Simulation summary

We ran r²SCAN on ZrNb2N3 (Immm) (+1% biaxial strain in the (001) plane) and found that its density of states within about 0.2 eV of the Fermi level is 0.344 states/eV per atom, its energy relative to the unstrained cell is 3.449 meV/atom and its mean in-plane stress, positive in tension is 4.976 GPa.
We ran DFT-LDA on SrCaCu2Se4 (P4/mmm) and found that its density of states within about 0.2 eV of the Fermi level is 0.324 states/eV per atom.